Simulation summary

Ti4InN3 (space group R-3m) by r²SCAN => ΔHf -1.6 eV atom⁻¹